Computed values

Task: estimate the DFT (r2SCAN) result for scandium aluminum oxide (Sc9Al3O2) [P-3m1].
Answer: ρ_calc 3.36 g/cc, energy above the convex hull of competing phases 18 meV atom⁻¹, cohesive energy 4.95 eV atom⁻¹ and N(EF) 0.62 per eV per atom

Task: estimate the hybrid DFT (HSE06) result for thallium copper hafnium sulfide (TlCuHfS3) [Pnma].
Answer: calculated smallest direct gap 1.75 eV

Q: What does r2SCAN+rVV10 give for h-boron nitride [P63/mmc]?
A: The heat of formation is -1.41 eV atom⁻¹.
Experiment gives BN (P63/mmc) a formation enthalpy of -254.4 kJ/mol (hexagonal, 298 K).

Task: estimate the hybrid DFT (HSE06) result for scandium oxide [R-3c].
Answer: calculated smallest direct gap 6.18 eV
As measured, Sc2O3 (Ia-3) has a band gap of 6.0 eV (approximate).

Q: What does DFT (r2SCAN) give for dysprosium tantalum sulfide (DyTa3S6) [P6322]?
A: The volume per atom is 20.0 Å3/atom.

Task: estimate the r2SCAN+rVV10 result for platinum tin selenide (PtSnSe) [P213].
Answer: heat of formation -0.65 eV atom⁻¹

Task: estimate the r2SCAN+rVV10 result for pyrite-type rhodium ditelluride.
Answer: shear elastic modulus 57 GPa and E 147 GPa

Task: estimate the DFT (r2SCAN) result for the Ti-Cu compound Ti3Cu [Pm-3n].
Answer: net transport spin polarization along the majority-spin direction 0.00 %, minimum plasma energy ħω_p over all directions 2.14 eV, ωp (maximum over directions) 2.14 eV, ρλ 18.0 10⁻¹⁶ Ω m², ρλ figure of merit along the optimum axis 18.0 10⁻¹⁶ Ω m² and (ρλ)_max (worst axis) 18.0 10⁻¹⁶ Ω m²

Task: estimate the r2SCAN+U result for yttrium molybdenum oxide (Y2MoO6) [P2/c].
Answer: ρ_calc 5.51 g/cc

Q: What does DFT (r2SCAN) give for the (011) Cl3Cu5S2 surface [C2]?
A: The surface energy γ is 0.27 J/m².

Q: What does DFT (r2SCAN) give for calcium copper nickel nitride (Ca2CuNiN2) [P42/mnm]?
A: The shear elastic modulus is 55 GPa and the E is 141 GPa.

Q: What does r2SCAN+rVV10 give for SbScTeZr [Pmma]?
A: The shear elastic modulus is 42 GPa and the E is 108 GPa.

Q: What does a fit to the RPA's screening (on r2SCAN's bands) give for CsZnAuTe2 [Cmme]?
A: The inverse screening length is 1.14 Å⁻¹.

Q: What does r2SCANh give for LiZnAlP2 [I212121] (remark: without LO-TO splitting)?
A: The highest phonon wavenumber at q = 0 (without LO–TO splitting) is 482 1/cm.

Q: What does DFT (r2SCAN) give for NSiV3 [Cmcm]?
A: The shear elastic modulus is 120 GPa and the E is 308 GPa.

Q: What does r2SCAN+rVV10 give for Ag2SiTe4Zn [I-4]?
A: The heat of formation is -0.20 eV atom⁻¹.

Task: estimate the hybrid DFT (HSE06) result for Zn2AsP [Pca21].
Answer: calculated Eg 1.08 eV

Q: What does r2SCAN+rVV10 give for thallium lead telluride (Tl2PbTe3) [P-3m1]?
A: The volume per atom is 32.9 Å3/atom.

Q: What does r2SCAN+U+rVV10 give for orthorhombic CuGeO3 [Pmma]?
A: The B0 is 66 GPa.
Experiment gives CuGeO3 (Pmma) a bulk modulus of 40 GPa.

Q: What does hybrid DFT (HSE06) give for Al3Ga2I9S [P1]?
A: The calculated smallest direct gap is 4.22 eV.

Task: estimate the DFT (PBEsol) result for zinc gallate spinel (element: Ga).
Answer: average ⁷¹Ga isotropic shielding 1608 ppm and intersite spread of gallium-71 nuclear shielding constants 0 ppm

Q: What does DFT (r2SCAN) give for AlBrS [P213]?
A: The B0 is 8 GPa.

Q: What does DFT (r2SCAN) give for copper magnesium aluminum sulfide (Cu24MgAl7S32) [Cmm2]?
A: The ρ_calc is 3.99 g/cc, the energy above the convex hull of competing phases is 8 meV atom⁻¹, the cohesive energy is 3.99 eV atom⁻¹ and the N(EF) is 0.59 per eV per atom.

Task: estimate the r2SCAN+rVV10 result for the (10-11) surface plane of cesium potassium phosphide (CsK2P) [P-3m1].
Answer: surface energy γ 0.29 J/m²